First-principles data

Cu₇Sn in Fm-3m
functional: r2SCAN meta-GGA
L* value: 84
redness (a*): 4
CIELAB yellow-blue coordinate b*: 7
chroma (C*ab): 8

ScPdGa in P6₃/mmc
functional: r2SCAN meta-GGA
L* value: 75
redness (a*): 4
CIELAB yellow-blue coordinate b*: 5
chroma (C*ab): 6

La₆Mg₅In in Cmmm
functional: r2SCAN meta-GGA
L* value: 80
redness (a*): 3
CIELAB yellow-blue coordinate b*: 0.00
chroma (C*ab): 3

V2Ru3Ga in P4/mmm
functional: r2SCAN meta-GGA
L* value: 84
redness (a*): -2
CIELAB yellow-blue coordinate b*: 0.00
chroma (C*ab): 2

Ho3Os4Si13 in Pm-3n
functional: r2SCAN meta-GGA
L* value: 74
redness (a*): 1
CIELAB yellow-blue coordinate b*: 1
chroma (C*ab): 2

La₂Pt₆GeB in I4mm
functional: r2SCAN meta-GGA
L* value: 78
redness (a*): 2
CIELAB yellow-blue coordinate b*: 2
chroma (C*ab): 3

Ni₄Rh₃Cu in I4/mmm
functional: r2SCAN meta-GGA
L* value: 88
redness (a*): 0.00
CIELAB yellow-blue coordinate b*: 1
chroma (C*ab): 1

ZrIr₆Zn₅ in Cmmm
functional: r2SCAN meta-GGA
L* value: 74
redness (a*): 0.00
CIELAB yellow-blue coordinate b*: 0.00
chroma (C*ab): 0.00

NiSiTe in Pca21
functional: r2SCAN meta-GGA
L* value: 82
redness (a*): 0.00
CIELAB yellow-blue coordinate b*: -2
chroma (C*ab): 2

Rh₅Ir₄ in I4/mmm
functional: r2SCAN meta-GGA
L* value: 92
redness (a*): -1
CIELAB yellow-blue coordinate b*: 2
chroma (C*ab): 2

Y4PtGa12 in Im-3m
functional: r2SCAN meta-GGA
L* value: 82
redness (a*): 1
CIELAB yellow-blue coordinate b*: -1
chroma (C*ab): 1

LaMg₄Ru in Pmma
functional: r2SCAN meta-GGA
L* value: 80
redness (a*): 0.00
CIELAB yellow-blue coordinate b*: 1
chroma (C*ab): 1

V4MoFe3 in Pmmm
functional: r2SCAN meta-GGA
L* value: 79
redness (a*): 0.00
CIELAB yellow-blue coordinate b*: -1
chroma (C*ab): 1

WNi4Pt4 in I4/mmm
functional: r2SCAN meta-GGA
L* value: 87
redness (a*): -1
CIELAB yellow-blue coordinate b*: 0.00
chroma (C*ab): 1

MgZr2Zn in Cm
functional: r2SCAN meta-GGA
L* value: 80
redness (a*): -1
CIELAB yellow-blue coordinate b*: 3
chroma (C*ab): 4

Zr5Ga2Se2 in Cmce
functional: r2SCAN meta-GGA
L* value: 75
redness (a*): 0.00
CIELAB yellow-blue coordinate b*: 2
chroma (C*ab): 2

La₃RhIrPtSn₃ in P-6
functional: r2SCAN meta-GGA
L* value: 75
redness (a*): 3
CIELAB yellow-blue coordinate b*: 2
chroma (C*ab): 3

TiNb₂Rh₃ in Cmmm
functional: r2SCAN meta-GGA
L* value: 80
redness (a*): 0.00
CIELAB yellow-blue coordinate b*: 1
chroma (C*ab): 1

La4Pt3Te in P63/mmc
functional: r2SCAN meta-GGA
L* value: 68
redness (a*): 32
CIELAB yellow-blue coordinate b*: 15
chroma (C*ab): 35

Ca₃Ni₂ in R-3
functional: r2SCAN meta-GGA
L* value: 78
redness (a*): 1
CIELAB yellow-blue coordinate b*: -2
chroma (C*ab): 2

Ni₂PtZn₄ in I4/mmm
functional: r2SCAN meta-GGA
L* value: 83
redness (a*): 1
CIELAB yellow-blue coordinate b*: 14
chroma (C*ab): 14

Sr₄Bi₂N in I4/mmm
functional: r²SCAN+rVV10
L* value: 53
redness (a*): -2
CIELAB yellow-blue coordinate b*: -13
chroma (C*ab): 13

Sc4Au3Ge in R-3m
functional: r2SCAN meta-GGA
L* value: 68
redness (a*): 0.00
CIELAB yellow-blue coordinate b*: -5
chroma (C*ab): 5

TbFe2Ge2 in I4/mmm
functional: r2SCAN meta-GGA
L* value: 73
redness (a*): 4
CIELAB yellow-blue coordinate b*: 5
chroma (C*ab): 6